Fe5CoPt4 (space group Pmmm), (110) face, 8.6 Å thick film by hybrid DFT (HSE06) (remark: doubtful: the run may have ended in a false, metastable or unconverged electronic or spin state) → near-Fermi-level density of states (DOS, window half-width ≈ 0.2 eV) 0.249 states/eV per atom, spin polarisation in the vicinity of the Fermi level -19.93 %, maximum site-projected spin moment 3.624 μB
CaScSe2 (space group P4/mmm), (110) surface, 5.6 Å film by DFT (PBEsol) → near-Fermi-level density of states (DOS, window half-width ≈ 0.2 eV) 0.495 states/eV per atom
CaPdIn2 (space group Cmcm), (001) face, 11.6 Å thick film by hybrid DFT (HSE06) → near-Fermi-level density of states (DOS, window half-width ≈ 0.2 eV) 0.442 states/eV per atom
Au8Ga2Sb (space group C2/m), (110) face, 11.2 Å thick film by rev-vdW-DF2 (remark: doubtful) → near-Fermi-level density of states (DOS, window half-width ≈ 0.2 eV) 0.312 states/eV per atom
Ti2TaMn3 (space group P4/mmm), (110) face, 4.2 Å thick film by DFT (r2SCAN) (remark: doubtful: a missing or small moment may come from starting with too little spin, or none) → near-Fermi-level density of states (DOS, window half-width ≈ 0.2 eV) 1.148 states/eV per atom
Zr2Co2Cu (space group P4/mbm) by DFT (r2SCAN) → near-Fermi-level density of states (DOS, window half-width ≈ 0.2 eV) 0.972 states/eV per atom
Hf4CN3 (space group P4/mmm), (110) face, 11.3 Å thick film by DFT (PBEsol) → near-Fermi-level density of states (DOS, window half-width ≈ 0.2 eV) 0.279 states/eV per atom
Ti2TaRu3 (space group Cmmm), (010) face, 19.5 Å thick film by DFT (r2SCAN) → near-Fermi-level density of states (DOS, window half-width ≈ 0.2 eV) 0.519 states/eV per atom
Au3Ag6In2 (space group C2/m), (100) face, 8.7 Å thick film by DFT (PBEsol) (remark: doubtful) → near-Fermi-level density of states (DOS, window half-width ≈ 0.2 eV) 0.265 states/eV per atom
Co3Cu4 (space group R3m), (11-20) face, 6.2 Å thick film by r2SCAN+rVV10 → near-Fermi-level density of states (DOS, window half-width ≈ 0.2 eV) 0.525 states/eV per atom, spin polarisation in the vicinity of the Fermi level -43.26 %, maximum site-projected spin moment 2.119 μB
WCuAl (space group P3_112) by optB88-vdW → near-Fermi-level density of states (DOS, window half-width ≈ 0.2 eV) 0.617 states/eV per atom
RuCo3 (space group P-6m2), (11-20) face, 6.4 Å thick film by DFT (r2SCAN) → near-Fermi-level density of states (DOS, window half-width ≈ 0.2 eV) 0.891 states/eV per atom, spin polarisation in the vicinity of the Fermi level -26.48 %, maximum site-projected spin moment 2.033 μB
Sr2GaSbP (space group P2_1/m), (100) face, 20.9 Å thick film by DFT (PBEsol) → near-Fermi-level density of states (DOS, window half-width ≈ 0.2 eV) 0.364 states/eV per atom
Ba2AgSi, (11-20) surface slab, roughly 9 angstroms thick, using the ordered phase's crystallographic axes, outermost silver atoms replaced by zinc by DFT (r2SCAN) → near-Fermi-level density of states (DOS, window half-width ≈ 0.2 eV) 0.829 states/eV per atom
CaY4Pt5, (101) surface slab, film thickness ~10 Å, {510}-oriented with respect to the parent cubic axes by N12 → near-Fermi-level density of states (DOS, window half-width ≈ 0.2 eV) 0.569 states/eV per atom
Gd2AgZn (space group P4/mmm), (110) face, 5.1 Å thick film by hybrid DFT (HSE06) → near-Fermi-level density of states (DOS, window half-width ≈ 0.2 eV) 0.686 states/eV per atom, spin polarisation in the vicinity of the Fermi level 38.67 %, maximum site-projected spin moment 7.461 μB
Pt5Au (space group P4/mmm), (110) face, 7.9 Å thick film by DFT (PBEsol) → near-Fermi-level density of states (DOS, window half-width ≈ 0.2 eV) 1.476 states/eV per atom
ordered Ta0.5Nb0.5W (space group P4/mmm), (110) face, 4.5 Å thick film by r2SCAN+SOC (remark: doubtful) → near-Fermi-level density of states (DOS, window half-width ≈ 0.2 eV) 1.344 states/eV per atom
dihafnium nitride (space group P-3m1) by optB86b-vdW → near-Fermi-level density of states (DOS, window half-width ≈ 0.2 eV) 0.801 states/eV per atom, average electron speed at the Fermi level 3.062 10⁵ m/s
MnNi3Ga2 (space group P-3m1), (10-10) face, 10.5 Å thick film by DFT (r2SCAN) → near-Fermi-level density of states (DOS, window half-width ≈ 0.2 eV) 0.597 states/eV per atom, spin polarisation in the vicinity of the Fermi level -21.01 %, maximum site-projected spin moment 3.830 μB
BaAu3Bi3 (space group P6_3/m), (0001) face, 9.6 Å thick film by WC → near-Fermi-level density of states (DOS, window half-width ≈ 0.2 eV) 0.406 states/eV per atom
RhPdNiAl (space group F-43m), (110) face, 8.4 Å thick film by hybrid DFT (HSE06) → near-Fermi-level density of states (DOS, window half-width ≈ 0.2 eV) 0.274 states/eV per atom, spin polarisation in the vicinity of the Fermi level -0.22 %, maximum site-projected spin moment 1.346 μB
Ba2PdGe, (11-20) film, about 9 Å thick (on the ordered crystal's own axes) by DFT (r2SCAN) → near-Fermi-level density of states (DOS, window half-width ≈ 0.2 eV) 0.793 states/eV per atom
V3Cr2Ru (space group P4/mmm), (110) face, 6.2 Å thick film by DFT (PBEsol) → near-Fermi-level density of states (DOS, window half-width ≈ 0.2 eV) 1.341 states/eV per atom
SrMgNiGa (space group R3m) by hybrid DFT (HSE06) → near-Fermi-level density of states (DOS, window half-width ≈ 0.2 eV) 0.436 states/eV per atom, average electron speed at the Fermi level 6.647 10⁵ m/s
CoPt2Al4 (space group R-3m), (0001) surface, 20.3 Å film by DFT (PBEsol) (remark: doubtful: the average over energy may be far from the value at the Fermi level itself, and can even change the other way) → near-Fermi-level density of states (DOS, window half-width ≈ 0.2 eV) 0.170 states/eV per atom
Pt4Si (space group P4/nmm) by OFR2 (remark: doubtful) → near-Fermi-level density of states (DOS, window half-width ≈ 0.2 eV) 0.574 states/eV per atom
Ta2RuSi2 (space group C2/m), (001) face, 7.9 Å thick film by r2SCAN+rVV10 → near-Fermi-level density of states (DOS, window half-width ≈ 0.2 eV) 0.816 states/eV per atom
BaNi3P2 (space group C2/m), (100) face, 13.2 Å thick film by DFT (r2SCAN) → near-Fermi-level density of states (DOS, window half-width ≈ 0.2 eV) 0.687 states/eV per atom
CV2, (110) surface slab, about 7 Å thick, with titanium in place of the outermost vanadium by DFT (PBEsol) → near-Fermi-level density of states (DOS, window half-width ≈ 0.2 eV) 0.987 states/eV per atom
TiV2Mo, (110) surface slab, about 9 Å thick, with hafnium in place of the outermost titanium by DFT (PBEsol) → near-Fermi-level density of states (DOS, window half-width ≈ 0.2 eV) 1.477 states/eV per atom
Sc2Te (space group C2/m), (100) surface, 15.0 Å film by DFT (r2SCAN) → near-Fermi-level density of states (DOS, window half-width ≈ 0.2 eV) 0.918 states/eV per atom